DFT results

Formula; System; Method; Remark; Wavenumber of the stiffest harmonic H mode [cm-1]; net Bader charge of H [e]
hydrogen interstitial (H_i) in amorphous In-Sn oxide with In:Sn = 5:1; charge -1, H coordinated by Sn at 1.76 Å and In at 2.23 Å, nearest-neighbour O of H at 2.32 Å; r2SCAN meta-GGA; "a learned potential made the glass; this method's wavenumbers just missed their lab check"; 1761; -0.43